Computed values

Calculations on Hf1 Sc4 Zr1 (C2/c) with r2SCAN meta-GGA yield a slope of ln(magnetic moment) vs. ln(volume) of 0.15 and a K of 67.1 GPa.

Calculations on La3 Rh1 Sn3 (C2/m) with r2SCAN meta-GGA yield a slope of ln(magnetic moment) vs. ln(volume) of 0.24 and a K of 67.4 GPa.

With r2SCAN meta-GGA, we obtain for Ba1 Co1 Ge2 Ni1 (I-4m2) a slope of ln(magnetic moment) vs. ln(volume) of 1.04 and a K of 57.9 GPa.

With r2SCAN+rVV10, we obtain for Cr1 P2 Se6 (R3) a slope of ln(magnetic moment) vs. ln(volume) of 0.02 and a K of 19.5 GPa.